formula & space group & method & result \\
\hline
SrCaN & C2/m & r²SCAN+rVV10 & imaginary dielectric function ε_2 (interband only) at 3 eV 4.7; imaginary dielectric function ε_2 (interband only) at 5 eV 3.1 \\
RuIrB2 & P-6m2 & DFT-r2SCAN & imaginary dielectric function ε_2 (interband only) at 3 eV 9.8; imaginary dielectric function ε_2 (interband only) at 5 eV 14 \\
SrRuRhSb2 & I-4m2 & DFT-r2SCAN & imaginary dielectric function ε_2 (interband only) at 0.5 eV 18; imaginary dielectric function ε_2 (interband only) at 0.75 eV 27; imaginary dielectric function ε_2 (interband only) at 1 eV 28; imaginary dielectric function ε_2 (interband only) at 1.25 eV 19; imaginary dielectric function ε_2 (interband only) at 1.5 eV 19; imaginary dielectric function ε_2 (interband only) at 2 eV 17 \\
HfTa5Mo4 & P4/mmm & DFT-r2SCAN & imaginary dielectric function ε_2 (interband only) at 3 eV 18; imaginary dielectric function ε_2 (interband only) at 5 eV 17 \\
LaAuZn2Al & Imm2 & DFT-r2SCAN & imaginary dielectric function ε_2 (interband only) at 0.5 eV 60; imaginary dielectric function ε_2 (interband only) at 0.75 eV 55; imaginary dielectric function ε_2 (interband only) at 1 eV 42; imaginary dielectric function ε_2 (interband only) at 1.25 eV 22; imaginary dielectric function ε_2 (interband only) at 1.5 eV 18; imaginary dielectric function ε_2 (interband only) at 2 eV 15 \\
MgNi3Si6 & R-3m & DFT-r2SCAN & imaginary dielectric function ε_2 (interband only) at 0.5 eV 20; imaginary dielectric function ε_2 (interband only) at 0.75 eV 11; imaginary dielectric function ε_2 (interband only) at 1 eV 14; imaginary dielectric function ε_2 (interband only) at 1.25 eV 16; imaginary dielectric function ε_2 (interband only) at 1.5 eV 11; imaginary dielectric function ε_2 (interband only) at 2 eV 15 \\
Zr5Bi3N & P63/mcm & DFT-r2SCAN & imaginary dielectric function ε_2 (interband only) at 3 eV 13; imaginary dielectric function ε_2 (interband only) at 5 eV 13 \\
CuNi5S8 & F-43m & DFT-r2SCAN & imaginary dielectric function ε_2 (interband only) at 0.5 eV 57; imaginary dielectric function ε_2 (interband only) at 0.75 eV 25; imaginary dielectric function ε_2 (interband only) at 1 eV 25; imaginary dielectric function ε_2 (interband only) at 1.25 eV 22; imaginary dielectric function ε_2 (interband only) at 1.5 eV 21; imaginary dielectric function ε_2 (interband only) at 2 eV 16 \\